Calculated properties

r²SCAN gives ZnSr$_2$Ge$_3$ (P6$_3$/mmc, #194) a Re(ε) at 633 nm of 15 and an imaginary relative permittivity (2nk) at 633 nm of 19. r²SCAN predicts that InTiZr$_2$N (P4/mmm, #123) has a Re(ε) at 633 nm of 8.2 and an imaginary relative permittivity (2nk) at 633 nm of 22. r²SCAN predicts that Ru$_2$Ta (Cmmm, #65) has a Re(ε) at 633 nm of 4.1 and an imaginary relative permittivity (2nk) at 633 nm of 28. r²SCAN predicts that Zn$_6$CuIr$_5$ (Cmmm, #65) has a Re(ε) at 633 nm of -4.3 and an imaginary relative permittivity (2nk) at 633 nm of 16. r²SCAN gives AlNi$_2$Sc$_3$ (Fd$\bar{3}$m, #227) a Re(ε) at 633 nm of -4.9 and an imaginary relative permittivity (2nk) at 633 nm of 21. r²SCAN+rVV10 predicts that AgAuTe2 (Immm) has a Re(ε) at 633 nm of 0.76 and an imaginary relative permittivity (2nk) at 633 nm of 14. r²SCAN predicts that Zn$_4$PtSr (P$\bar{6}$m2, #187) has a Re(ε) at 633 nm of -11 and an imaginary relative permittivity (2nk) at 633 nm of 12. r²SCAN gives MgPt4CuGa2 (R-3m) a Re(ε) at 633 nm of -3.9 and an imaginary relative permittivity (2nk) at 633 nm of 9.3. r²SCAN gives InCuNb (I4mm, #107) a Re(ε) at 633 nm of 6.0 and an imaginary relative permittivity (2nk) at 633 nm of 18. r²SCAN predicts that In$_2$Nb (P4/mmm, #123) has a Re(ε) at 633 nm of 8.7 and an imaginary relative permittivity (2nk) at 633 nm of 18. r²SCAN gives Zn$_5$PtCa$_6$ (Cmmm, #65) a Re(ε) at 633 nm of -5.8 and an imaginary relative permittivity (2nk) at 633 nm of 4.5. r²SCAN predicts that Zn$_5$Rh$_6$Ge (Cmmm, #65) has a Re(ε) at 633 nm of 1.5 and an imaginary relative permittivity (2nk) at 633 nm of 15. r²SCAN predicts that SnMgSr (P$\bar{6}$2m, #189) has a Re(ε) at 633 nm of 0.94 and an imaginary relative permittivity (2nk) at 633 nm of 33. r²SCAN gives Al$_3$CrTa$_2$ (R$\bar{3}$m, #166) a Re(ε) at 633 nm of 5.9 and an imaginary relative permittivity (2nk) at 633 nm of 26. r²SCAN predicts that AlGa$_4$In$_3$Sr$_2$ (P$\bar{4}$m2, #115) has a Re(ε) at 633 nm of 0.17 and an imaginary relative permittivity (2nk) at 633 nm of 29. r²SCAN gives YSc3Hf2N6 (C2/m) a Re(ε) at 633 nm of -1.1 and an imaginary relative permittivity (2nk) at 633 nm of 0.60. r²SCAN+rVV10 gives LaGaSb2 (C2221) a Re(ε) at 633 nm of 8.9 and an imaginary relative permittivity (2nk) at 633 nm of 16. r²SCAN gives Mg2CrTiN4 (P2/m) a Re(ε) at 633 nm of 8.9 and an imaginary relative permittivity (2nk) at 633 nm of 2.3. r²SCAN predicts that TiSbS$_2$ (C2/c, #15) has a Re(ε) at 633 nm of -5.0 and an imaginary relative permittivity (2nk) at 633 nm of 9.7. r²SCAN gives HfRh6Ga5 (Cmmm) a Re(ε) at 633 nm of 6.6 and an imaginary relative permittivity (2nk) at 633 nm of 15. r²SCAN predicts that Co$_2$Hf$_3$Sc (Pmc2$_1$, #26) has a Re(ε) at 633 nm of 5.5 and an imaginary relative permittivity (2nk) at 633 nm of 23. r²SCAN gives In$_4$RhCa (Cmcm, #63) a Re(ε) at 633 nm of -10 and an imaginary relative permittivity (2nk) at 633 nm of 20. r²SCAN+rVV10 gives YPo (Fm$\bar{3}$m, #225) a Re(ε) at 633 nm of -1.2 and an imaginary relative permittivity (2nk) at 633 nm of 3.4. r²SCAN gives CuNbSc$_2$ (P4/mmm, #123) a Re(ε) at 633 nm of -3.7 and an imaginary relative permittivity (2nk) at 633 nm of 21.